Calculated properties

Zr-doped polar orthorhombic (Pca2_1) HfO2 with Zr on 75% of cation sites, the dopants filling adjacent cation planes normal to the polar phase's c axis in turn, stress-free Zr24Hf8O64 supercell, uniform polarization switching with interchange of the polar and nonpolar layers by DFT-PBEsol (remark: not checked against measurements) -> reaction energy of polarization switching, E_final − E_initial, without dopant rearrangement 0.0 meV per formula unit, half of the polarisation reversal 2P_s along the c-axis 54.4 μC/cm²
polar orthorhombic (Pca21) Hf0.5Zr0.5O2 with Sc on 6.25% of the cation sites, compensating vacancies on 1.56% of the O sites and uncompensated vacancies on 1.56% of the O sites, stress-free, one quasi-random Hf15Zr15Sc2O62 cell, uniform polarization reversal with the polar and spacer layers swapping roles by r2SCAN+rVV10 (remark: not checked against measurements) -> reaction energy of polarization switching, E_final − E_initial, without dopant rearrangement 18.5 meV per formula unit, half of the polarisation reversal 2P_s along the c-axis 48.4 μC/cm²
polar orthorhombic (Pca21) HfO2 with Al on 6.25% of the cation sites and compensating vacancies on 1.56% of the O sites, with the dopants filling adjacent cation planes in turn, normal to the polar phase's b axis, stress-free, Hf30Al2O63 cell, uniform polarization reversal with the polar and spacer layers swapping roles by DFT-r2SCAN (remark: not checked against measurements) -> reaction energy of polarization switching, E_final − E_initial, without dopant rearrangement 8.1 meV per formula unit, half of the polarisation reversal 2P_s along the c-axis 41.8 μC/cm²
ZrO2 in the polar orthorhombic phase (space group Pca2_1, No. 29) with uncompensated V_O on 4.69% of O sites, stress-free Zr32O61 supercell, uniform polarization switching with interchange of the polar and nonpolar layers by DFT (LDA) (remark: not checked against measurements; an electronic state is unsure) -> reaction energy of polarization switching, E_final − E_initial, without dopant rearrangement 19.1 meV per formula unit
Pca2₁ HfO2 with 3.12% Be on cation sites, compensated by vacancies on 1.56% of O sites, zero external stress, one special quasi-random Hf31BeO63 cell, domain-wall-free switching with interchange of the spacer and polar layers by DFT-PBEsol (remark: not checked against measurements) -> reaction energy of polarization switching, E_final − E_initial, without dopant rearrangement -3.5 meV per formula unit, half of the polarisation reversal 2P_s along the c-axis 47.9 μC/cm²
polar orthorhombic (Pca21) ZrO2 with Sc on 6.25% of the cation sites and compensating vacancies on 1.56% of the O sites, (001) film at +2% biaxial strain, one quasi-random Zr30Sc2O63 cell, uniform polarization reversal through the tetragonal structure by DFT-PBEsol (remark: not checked against measurements; the tetragonal structure is no minimum here, so the path may pass by others) -> reaction energy of polarization switching, E_final − E_initial, without dopant rearrangement 4.6 meV per formula unit, half of the polarisation reversal 2P_s along the c-axis 43.3 μC/cm²
Pca2_1 HfO2:(Y,Sc) with 3.12% Y and 3.12% Sc on the cation sublattice and 1.56% charge-compensating V_O on the O sublattice, zero external stress, one special quasi-random Hf30YScO63 cell, domain-wall-free switching with interchange of the spacer and polar layers by r2SCAN+rVV10 (remark: not checked against measurements) -> reaction energy of polarization switching, E_final − E_initial, without dopant rearrangement 16.4 meV per formula unit, half of the polarisation reversal 2P_s along the c-axis 50.5 μC/cm²
Pca2_1 Hf0.5Zr0.5O2:(Al,Sc) with 6.25% Al and 6.25% Sc on the cation sublattice and 3.12% charge-compensating V_O on the O sublattice, fully relaxed, one Hf14Zr14Al2Sc2O62 SQS, uniform switching through the tetragonal P4_2/nmc structure by DFT-r2SCAN (remark: not checked against measurements; a more distorted form of the stress-free polar phase is lower) -> reaction energy of polarization switching, E_final − E_initial, without dopant rearrangement 42.7 meV per formula unit, half of the polarisation reversal 2P_s along the c-axis 41.2 μC/cm²
polar orthorhombic (Pca21) HfO2 with Mg on 3.12% of the cation sites and compensating vacancies on 1.56% of the O sites, (111) film at +2% biaxial strain, one quasi-random Hf31MgO63 cell, uniform polarization reversal with the polar and spacer layers swapping roles by r2SCAN+rVV10 (remark: not checked against measurements) -> reaction energy of polarization switching, E_final − E_initial, without dopant rearrangement 11.5 meV per formula unit, half of the polarisation reversal 2P_s along the c-axis 45.8 μC/cm², spontaneous polarization P_s perpendicular to the film plane 26.1 μC/cm²
Hf0.5Zr0.5O2 (Pca2₁) doped with Ce at 6.25% of the cation sublattice, (111) thin film, in-plane biaxial strain +3%, one Hf15Zr15Ce2O64 quasirandom supercell, homogeneous ferroelectric switching along the polar/spacer layer-exchange path by DFT (LDA) (remark: not checked against measurements) -> reaction energy of polarization switching, E_final − E_initial, without dopant rearrangement 0.6 meV per formula unit, half of the polarisation reversal 2P_s along the c-axis 45.8 μC/cm²
Pca2₁ ZrO2 with 3.12% Ca on cation sites, compensated by vacancies on 1.56% of O sites, uniform switching through the tetragonal structure, (001) film, ε_biax = +2%, one quasirandom Zr31CaO63 cell by DFT (LDA) (remark: not checked against measurements; the tetragonal structure is no minimum here, so the path may pass by others) -> reaction energy of polarization switching, E_final − E_initial, without dopant rearrangement 9.9 meV per formula unit, half of the polarisation reversal 2P_s along the c-axis 45.8 μC/cm²
polar orthorhombic (Pca21) HfO2 with 25% Zr on the cation sites, the dopants filling adjacent cation planes in turn, normal to the b axis, stress-free Hf24Zr8O64 supercell, uniform polarization switching with interchange of the polar and nonpolar layers by r2SCAN+rVV10 (remark: not checked against measurements) -> reaction energy of polarization switching, E_final − E_initial, without dopant rearrangement 0.0 meV per formula unit, half of the polarisation reversal 2P_s along the c-axis 53.8 μC/cm²
Pca2_1 HfO2:(Y,Ce) with 6.25% Y and 3.12% Ce on the cation sublattice and 1.56% charge-compensating V_O on the O sublattice, zero external stress, one special quasi-random Hf29Y2CeO63 cell, domain-wall-free switching with interchange of the spacer and polar layers by DFT-r2SCAN (remark: not checked against measurements) -> reaction energy of polarization switching, E_final − E_initial, without dopant rearrangement 19.9 meV per formula unit, half of the polarisation reversal 2P_s along the c-axis 44.8 μC/cm²
Pca2₁ HfO2 with 6.25% La on cation sites, compensated by vacancies on 1.56% of O sites, zero external stress, one special quasi-random Hf30La2O63 cell, domain-wall-free switching with interchange of the spacer and polar layers by r2SCAN+rVV10 (remark: not checked against measurements) -> reaction energy of polarization switching, E_final − E_initial, without dopant rearrangement 30.7 meV per formula unit, half of the polarisation reversal 2P_s along the c-axis 47.3 μC/cm²
charge-compensated V-doped polar orthorhombic HfO2 (Pca2_1) with V on 12.5% and vacancies on 3.12% of the cation sites, zero external stress, one special quasi-random Hf27V4O64 cell, domain-wall-free switching with interchange of the spacer and polar layers by DFT (LDA) (remark: not checked against measurements) -> reaction energy of polarization switching, E_final − E_initial, without dopant rearrangement 18.2 meV per formula unit, half of the polarisation reversal 2P_s along the c-axis 48.0 μC/cm²
polar o-ZrO2 co-doped on the cation sublattice with Y (6.25%) and Ta (6.25%), zero external stress, one special quasi-random Zr28Y2Ta2O64 cell, domain-wall-free switching with interchange of the spacer and polar layers by r2SCAN+rVV10 (remark: not checked against measurements) -> reaction energy of polarization switching, E_final − E_initial, without dopant rearrangement -1.9 meV per formula unit, half of the polarisation reversal 2P_s along the c-axis 53.2 μC/cm²